Computed values

1. (21-31) LaMgGa surface in #189: DFT-r2SCAN surface formation energy 1.05 J m⁻²